adsorbed Zr monomer at a type-B step (triangular microfacet) on Pd(111) | r2SCAN+rVV10 (remark: this method missed its lab check on barriers; the adatom is metastable, as it's lower once it enters or rearranges the surface; the slab's magnetism may be an artefact) | E_d for hopping along the lower side of the step edge: 0.437 eV